HSE06+D3(BJ) run on Nb2Se (space group P4/nmm), +2% biaxial strain in the (001) plane, other dimensions held finished: calculated VBM–CBM gap = 0.00 eV
DFT-HSE06 run on AgZnIn2 (space group R-3m), +1.2% biaxial strain in the (0001) plane finished: calculated VBM–CBM gap = 0.00 eV
GAM run on BaLaNiSbO6 (space group Cm) finished: calculated VBM–CBM gap = 0.57 eV
DFT-HSE06 run on Pb5S2Se2Te (space group C2/m), -2.25% uniaxial strain along [010], other dimensions held finished: calculated VBM–CBM gap = 0.73 eV
r2SCAN+D3(BJ) run on C2N2O6S2 (space group C2/c), at 6 GPa finished: calculated VBM–CBM gap = 4.06 eV
DFT-r2SCAN run on Nb4Zn (space group Fmmm) finished: calculated VBM–CBM gap = 0.00 eV
DFT-PBEsol run on Mn2CuPd6 (space group Fmmm) finished: calculated VBM–CBM gap = 0.00 eV
DFT-HSE06 run on Zr4N3 (space group C2/m) finished: calculated VBM–CBM gap = 0.00 eV
DFT-r2SCAN run on KBa2PtO6 (space group P4/mmm) finished: calculated VBM–CBM gap = 0.00 eV
DFT (LDA) run on CuGaOSe (space group P3m1), at 7.5 GPa finished: calculated VBM–CBM gap = 0.00 eV
mBJ run on Mg3As2O8 (space group Cmce) finished: calculated VBM–CBM gap = 5.20 eV
PBE0 run on NaGaCl3Br (space group Cm), -1.2% uniaxial strain along [010] finished: calculated VBM–CBM gap = 6.08 eV
r2SCAN+rVV10 run on Pt3S4 (space group C2/m) finished: calculated VBM–CBM gap = 0.00 eV
DFT-PBEsol run on CoNiCu5 (space group Cm) finished: calculated VBM–CBM gap = 0.00 eV
DFT (LDA) run on InBi4Se7 (space group P-3m1) finished: calculated VBM–CBM gap = 0.00 eV
SOGGA11 run on Ta5CN4 (space group R-3m), at 1.5 GPa finished: calculated VBM–CBM gap = 0.00 eV